First-principles data

[LDA] ordered RuGe0.25Si0.75 [R3], In_Ge, 1 in 4 (remark: doubtful: it includes the strain energy of another functional's geometry): substitution energy E_sub = 1.5 eV
[LDA] rock-salt SiC [Fm-3m], Al substituting for Si, 3.7% Al (remark: doubtful): DOS near EF (about ±0.4 eV) = 0.145 states/eV per atom
[PBEsol] MgGa3 [P63/mmc] (remark: doubtful): DOS near EF (about ±0.4 eV) = 0.402 states/eV per atom
[MACE-MPA-0+D3(BJ) (machine-learned potential)] (11-20)-oriented delafossite copper indium oxide surface, 5.0 Å film: surface energy per unit area = 1.2 J m-2
[PBE] LaAg [Pm-3m]: DOS near EF (about ±0.4 eV) = 1.097 states/eV per atom
[rSCAN] HgZnSeTe [R3m] (remark: doubtful: it includes the strain energy of another functional's geometry): formation energy per atom = -0.5 eV per atom
[PBEsol] rock-salt sodium bromide, Pb_Na, 1 in 16: a-axis length = 5.998 angstrom, doped-site bond distance d_avg, averaged over the 6 nearest neighbours = 3.127 angstrom, relative variation of the volume per atom = 3.435 %
[PBEsol] W6Re [C2/m], vanadium substituting for W (next to 2 Re and 6 W), 8.33% V: DOS near EF (about ±0.4 eV) = 0.618 states/eV per atom